Computed values

Q: What does MS2 give for ruthenium (remark: doubtful)?
A: The mean Fermi speed is 6.594 10⁵ m/s.

Task: estimate the GGA-PBEsol result for ordered Ta0.5Nb0.5N in P-3m1 ((11-20)-plane biaxial strain: +0.75%) (remark: doubtful).
Answer: mean Fermi speed 4.436 10⁵ m/s

Q: What does revTPSS give for NbWMo2 in Fm-3m (on the lattice of NbWCr2) (remark: doubtful)?
A: The mean Fermi speed is 7.414 10⁵ m/s.

Q: What does r2SCAN meta-GGA give for NbAu2 intermetallic in P6/mmm ((0001)-plane biaxial strain: +1%) (remark: doubtful)?
A: The mean Fermi speed is 5.983 10⁵ m/s.

Q: What does TM give for RuPd3 in Pm-3m (remark: doubtful)?
A: The mean Fermi speed is 3.326 10⁵ m/s.

Task: estimate the M06-SX result for AuPTe in Cm (uniaxial strain ε = +2.4% along [010]) (remark: doubtful).
Answer: mean Fermi speed 8.058 10⁵ m/s

Q: What does optB88-vdW give for tetragonal cesium superoxide ((001) biaxial strain, ε_∥ = +2.4%, ε_⊥ = 0)?
A: The mean Fermi speed is 0.918 10⁵ m/s, the E_strain is 4.586 meV atom⁻¹ and the average in-plane stress (tensile positive) is 1.430 GPa.

Q: What does HSE06 hybrid DFT give for MgAl intermetallic in C2/m (same cell size and shape as MgGa) (remark: doubtful)?
A: The mean Fermi speed is 11.18 10⁵ m/s.

Q: What does LAK give for AgInSeTe in R3m ((0001) biaxial strain, ε_∥ = +2.4%, ε_⊥ = 0) (remark: doubtful)?
A: The mean Fermi speed is 3.143 10⁵ m/s.

Task: estimate the GGA-PBEsol result for gamma′-Co3Ti.
Answer: mean Fermi speed 2.269 10⁵ m/s and largest local magnetic moment (spin contribution) 0.907 Bohr magnetons

Q: What does GGA-PBEsol give for PuRh3 in Pm-3m?
A: The mean Fermi speed is 1.055 10⁵ m/s.

Q: What does r2SCAN meta-GGA give for rock-salt cerium nitride ((111)-plane biaxial strain: +1%)?
A: The mean Fermi speed is 2.233 10⁵ m/s, the E_strain is 2.426 meV atom⁻¹ and the average in-plane stress (tensile positive) is 2.772 GPa.